formula & system & theory & remark & core-level Ti 2p3/2 binding-energy shift (relative to Ti bonded to 4 O in gaseous Ti(OMe)4, after adding the adsorbate-free surface's work function) [eV] \\
\hline
clean Ir(111) & Ti atom (bonded to 4 O, and to Ir of the surface) of intact adsorbed Ti(OMe)4, coverage 0.98 per nm² & RPBE ΔSCF on r2SCAN+rVV10 geometries & not checked against measurements; less sure for a transition metal in a compound & -1.62 \\